r2SCAN+SOC gives HfZrCN (11-20) (space group P3m1, No. 156) (8.0 Å thin film) (remark: doubtful: it includes the strain energy of another functional's geometry) a surface energy per unit area of 2.96 J m-2.
PBEsol predicts that Ba2TbSbO6 (1 1 0) (space group Fm-3m, No. 225) (8.9 Å thin film) has a surface energy per unit area of 1.41 J m-2.
HSEsol gives AgAl (0 0 1) (space group P2_1/m, No. 11) (6.6 Å thin film) (remark: doubtful: it includes the strain energy of another functional's geometry) a surface energy per unit area of 0.96 J m-2.
PBEsol gives Co4GaSe8 (0 0 1) (space group F-43m, No. 216) (10.0 Å thin film) a surface energy per unit area of 0.34 J m-2.